compound, symmetry, case, method, a [angstrom], average distance from the dopant site to its 6 nearest neighbors [angstrom], relative variation of the volume per atom [%]
AlN, Fm-3m, "Sn substituting for Al, 1 in 16", PBE, 4.140, 2.212, 5.474